With r²SCAN, we obtain for HfTiCSe [P-6m2] a band centre from the Fermi level (filled shells, Se 4p) of -4.81 eV.
With r²SCAN+rVV10, we obtain for Ag4Bi3GeTe8 [R-3m] a band centre from the Fermi level (filled shells, Ge 4s) of -7.44 eV, an electrons per atom (filled shells, Ge 4p) of 2.2, an electrons per atom (filled shells, Te 5s) of 1.9, a band centre from the Fermi level (filled shells, Te 5s) of -11.14 eV, an electrons per atom (filled shells, Te 5p) of 4.4 and a band centre from the Fermi level (filled shells, Te 5p) of -2.73 eV.